the gas-phase dissociative ionization e⁻ + MoF5(NHtBu) → MoF4(NHtBu)⁺ + F + 2 e⁻ / r2SCAN-D4//ωB97X-D3(BJ) (remark: not checked against measurements) / thermochemical threshold energy at 0 K: 11.96 eV
Si-N bond breaking in silicon nitride (modeled by the cluster Si(NH₂)₃-NHSiH₃) by H2O with assistance from F⁻ in aqueous solution, 3 further explicit waters, etchant at 1 mol/L, associative path / PBE0-D3(BJ)/SMD//B3LYP-D4 (remark: this method missed its lab check; ωB97M-V's Si-N barriers are far below those from measured etch rates) / Gibbs energy barrier at 25 °C (largest rise from the reactants or any minimum reached first): 76.9 kJ/mol / log10 of the Eyring rate per bond in s⁻¹ (25 °C, 1 mol/L of etchant): -0.7
the gas-phase reaction Zn(NMe2)2 + H2S → Zn(NMe2)(SH) + HNMe2 / ωB97M(2)//PBE0-D3(BJ) (remark: not checked against measurements) / reaction enthalpy at 298 K: -78.8 kJ/mol
clean RuAl(110), surface Al atom (bonded to 6 Ru and 4 Al, and to W of the adsorbate; 0.1 Å below the adsorbate-free surface's top heavy atom) beside reacted W(CO)6 (split into C4O4W (on Al and Ru) and 2 × CO (on Ru)), coverage 1.00 per nm² / r2SCAN ΔSCF on r2SCAN+rVV10 geometries (remark: its lab check passed, but had no case like this; its calibration, in a metal, may not carry over; other products may be lower) / core-level Al 2p3/2 binding energy (from the Fermi level, calibrated to one measured line): 71.80 eV